formula & space group & system & method & remark & result & lab value \\
\hline
Au$_{10}$CdSn & C2, no. 5 & (001) in-plane biaxial strain of +1.5% & DFT-PBEsol & - & DOS within ~0.4 eV of E$_F$ 0.284 states/eV per atom; ΔE vs. the undeformed cell 3.381 meV per atom; mean in-plane normal stress in the tension-positive convention 2.152 GPa & - \\
silica (SiO$_2$) & C2, no. 5 & - & DFT-PBE & - & ε(0) 3.5 & SiO2 (amorphous, vitreous silica): static permittivity 3.8 (293 K) \\
InGaP$_2$ & P3m1, no. 156 & - & hybrid DFT (HSE06) & - & calculated E$_{gap}$ 1.30 eV & Ga0.5In0.5P (alloy, F-43m): band gap 1.9 eV (298 K, direct, random alloy (disordered Ga/In)) \\
vanadium(III) oxychloride (VOCl) & - & 2D sheet, under an in-plane biaxial strain of -1.2% & DFT (LDA) & - & E$_{vac}$ − E$_F$ 5.26 eV & - \\
La2ScAl3O9 & P-3m1 & - & DFT (r2SCAN) & - & ρ 5.830 g/cc; mean distance to the closest neighbouring atom 2.010 Å; a 5.285 Å; cell parameter along the c axis 6.449 Å; mean bond length between the Sc site and its 12 nearest neighbours 2.611 Å & - \\
Fe5Co6Pt & Pmmm & - & EAM (force field) & - & lowest Γ-point phonon frequency excluding acoustic modes (imaginary reported as negative) 95.60 cm-1 & - \\
Pb$_2$TiTaO$_6$ & P4/mmm, no. 123 & - & MACE-MPA-0 (machine-learned potential) & - & Voigt–Reuss–Hill shear modulus 70.28 GPa; VRH Young's modulus 183.6 GPa; elastic modulus C$_{11}$ 278.4 GPa; elastic modulus C$_{12}$ 112.8 GPa; elastic modulus C$_{13}$ 104.7 GPa; elastic modulus C$_{33}$ 228.7 GPa & - \\
Au$_3$Ge & Fm-3m, no. 225 & - & DFT (r2SCAN) & - & volume per atom 17.9 Å³ per atom & - \\
InAgCu$_2$ & P-3m1, no. 164 & - & WC & doubtful & DOS within ~0.2 eV of E$_F$ 0.296 states/eV per atom & - \\
Ge$_7$Se$_6$Te & C2/m, no. 12 & - & DFT-PBEsol & - & formation energy per atom -0.22 eV atom⁻¹ & - \\
CoGa2O4 & Fd-3m & +2% uniaxial strain along [110] & revPBE & - & largest on-site spin moment 2.618 Bohr magnetons & - \\
LiMnO2 & P-1 & -4.5% biaxial strain in the (001) plane & DFT-PBE & - & a 2.673 Å; b-axis length 2.964 Å; cell parameter along the c axis 5.167 Å; ρ 4.417 g/cc; mean distance to the closest neighbouring atom 1.936 Å; shortest Li–neighbor distance in the first coordination shell 2.050 Å & unstrained LiMnO2 (orthorhombic, Pmmn): density 4.2 g/cm³ \\
Sc$_2$InN$_3$ & I4/mmm, no. 139 & -0.75% [110] uniaxial strain & DFT (r2SCAN) & - & volume per atom 11.9 Å³ per atom & - \\
Ag$_2$FeAlF$_7$ & Imma, no. 74 & - & DFT (r2SCAN) & - & net magnetic moment μ 0.00 μB/atom & - \\
NaY$_2$ScS$_4$ & C2/m, no. 12 & +1.5% [010] uniaxial strain & DFT-PBE & - & ΔE vs. the undeformed cell 1.424 meV per atom; σ (uniaxial, tension positive) 1.519 GPa & - \\
RuCoNiSi6 & P3m1 & -1.5% biaxial strain in the (0001) plane & DFT-PBE & - & DOS within ~0.2 eV of E$_F$ 0.377 states/eV per atom; ΔE vs. the undeformed cell 4.022 meV per atom; mean in-plane normal stress in the tension-positive convention -2.999 GPa & - \\
cubic lead titanate & Pm-3m, no. 221 & - & hybrid DFT (HSE06) & - & calculated direct band gap 2.772 eV & - \\
AlBN$_2$ & Pmc2$_1$, no. 26 & +2% [100] uniaxial strain & DFT-PBEsol & - & ε(0) 11.4 & - \\
GePSe3 & C2/m & - & rev-vdW-DF2 & - & mean bond length between the Ge site and its 6 nearest neighbours 2.858 Å & - \\
PbSiCl$_6$ & C2, no. 5 & +2.4% uniaxial deformation along [100], cell otherwise fixed & PBE+D3(BJ) & - & mean distance to the closest neighbouring atom 2.315 Å; shortest Cl–neighbor distance in the first coordination shell 2.215 Å; longest Cl bond length in the first coordination shell 2.254 Å & - \\
TaMoS2Se2 & P3m1 & at 1.5 GPa & DFT (LDA) & - & DOS within ~0.2 eV of E$_F$ 0.448 states/eV per atom & - \\
Ga$_3$AsSb$_2$ & P3m1, no. 156 & - & SevenNet-0 (machine-learned potential) & - & volume per atom 27.9 Å³ per atom & - \\
K2CdSe2O6 & R-3m & - & DFT-PBEsol & without LO-TO splitting & highest-frequency Γ mode without LO–TO splitting 798 cm-1 & - \\
rock-salt calcium selenide & - & - & HSE06@PBE & - & calculated E$_{gap}$ 3.20 eV & band gap 3.85 eV (NaCl structure, 2 K, indirect, X-Gamma) \\
SnWO$_5$ & Pm, no. 6 & - & DFT (r2SCAN) & - & formation energy per atom -1.94 eV atom⁻¹ & - \\
HfSnTe2Se2 & C2 & -0.75% uniaxial strain along [100] & DFT-PBE & - & volume per atom 38.1 Å³ per atom & - \\
RuMg & P4/mmm, no. 123 & - & DFT-PBEsol & - & volume per atom 15.1 Å³ per atom & - \\
Zn$_3$GeO$_4$ & R3m, no. 160 & (0001) in-plane biaxial strain of +1% & hybrid DFT (HSE06) & - & calculated E$_{gap}$ 1.27 eV & - \\
Ga$_2$AlN$_3$ & P3m1, no. 156 & (0001) in-plane biaxial strain of +0.75% & SevenNet-l3i5+D3(BJ) (machine-learned potential) & - & volume per atom 11.2 Å³ per atom & - \\
Mg7ZnO8 & Cmmm & -0.75% uniaxial strain along [100] & DFT-PBE & - & CBM effective mass 0.35 mₑ & - \\
Rb$_5$Ag$_3$ & P3m1, no. 156 & - & DFT-PBE & - & a 4.868 Å; cell parameter along the c axis 23.11 Å; ρ 2.629 g/cc; mean distance to the closest neighbouring atom 3.527 Å & - \\
TaTi$_2$VSi$_4$ & Pmm2, no. 25 & under 16 GPa pressure & DFT-PBEsol & - & calculated E$_{gap}$ 0.00 eV & - \\